Computed values

rVV10 run on MoS2Te2W (#156), indium at the tungsten position, 1 in 4 finished: ΔE_sub = 3.1 eV
revPBE+D3(BJ) run on ZnSiN2 (R3m), Bi substituting for Zn, 1 in 7 (remark: doubtful: it includes the strain energy of another functional's geometry) finished: ΔE_sub = 4.5 eV
r²SCAN+D3(BJ) run on H2KRb (#166), sodium at the potassium position, 1 in 7 (remark: doubtful: it includes the strain energy of another functional's geometry) finished: ΔE_sub = 0.3 eV
PET-MAD-S 1.6 (machine-learned potential) run on Ge3NiPt5Si (#38), tin at the germanium position (7-fold site), 1 in 9 finished: ΔE_sub = 0.2 eV